DFT results

1. NbScBa₂O₆ [Pmm2], (010)-plane biaxial strain: +1.2%: r²SCAN mean electron mass 1.09 electron masses
2. AuCu7O4 [C2/m]: PBE+D3(BJ) mean electron mass 1.40 electron masses
3. Cd₃ICl₅, sheet: GGA-PBEsol mean electron mass 0.43 electron masses
4. Al₂ScLuO₆ [P4/mmm]: r²SCAN+rVV10 mean electron mass 0.74 electron masses